r2SCAN predicts that HfNbC2 (R-3m) has a magnetic moment per atom of 0.00 μB per atom.
r2SCAN gives HfZnPN (No. 166) a magnetic moment per atom of 0.00 μB per atom.
r2SCAN predicts that Cs3Mn2Fe4As6 (No. 71) has a magnetic moment per atom of 0.00 μB per atom.
r²SCAN+U gives LiV2O4 (No. 4) (remark: the magnetic order is undecided) a magnetic moment per atom of 0.43 μB per atom.